DFT results

r²SCAN run on Ti4NbPt5 [P4/mmm] finished: Re(ε) at 633 nm = -7.4, ε2 at 633 nm = 26
r²SCAN run on AgTeSe2 [I4/mmm, No. 139] finished: Re(ε) at 633 nm = -20, ε2 at 633 nm = 4.6